First-principles data

Calculations on Ba3SnTi2O9 (Cmmm) with PBEsol yield a formation energy of -2.91 eV/atom.